Computed values

| Formula | Space group | Functional | in-plane electron mass [m_0] | Electron density-of-states effective mass [m_0] | Effective conduction band density of states (300 K) [cm⁻³] | Energy separation between the two lowest conduction bands [eV] | Hole effective mass [m_0] | Hole effective mass parallel to the layers [m_0] |
|---|---|---|---|---|---|---|---|---|
| DySBr | #59 | r2SCAN+rVV10 | 0.70 | 0.87 | 2e+19 | 0.37 | 0.54 | 0.36 |